HfO2(001) (monoclinic, aminated, 3.8 bridging NH2 + 3.8 bridging OH per nm²), F atom (bonded to 2 Hf of the surface) of reacted HF (split into F (on Hf) and H (on N)), surface concentration Γ = 0.95 nm⁻² / r2SCAN ΔSCF on r2SCAN+rVV10 geometries (remark: not checked against measurements; the surface is metastable, as it has a lower form; other products may be lower) / chemical shift ΔEb of the fluorine 1s binding energy relative to fluorine bonded to hydrogen in HF vapour -4.99 eV / ΔBE_initial(F 1s) vs. F bonded to H in HF(g) -1.35 eV / final-state component ΔE_final of the F 1s shift from F bonded to H in HF gas -3.64 eV